An Al atom (bonded to 1 H at 1.56 Å and 3 O at 1.72 to 1.83 Å; bonded to the added H; 0.5 Å into the amorphous SiO2 from the interface) at interstitial H (charge -1; 1.4 Å into the amorphous SiO2 from the interface) in a stack of amorphous Al2O3 film on amorphous SiO2 was studied in PBEsol ΔSCF on HSE06 geometries (remark: atoms' shifts narrowly missed their lab check; one small model of the interface; the frozen core made Al's shifts 12% off in test molecules; includes this model's interface dipole), where its final-state (screening) part of the Al 2p shift (relative to the mean line inside the amorphous Al2O3 without the defect) equals 0.11 eV.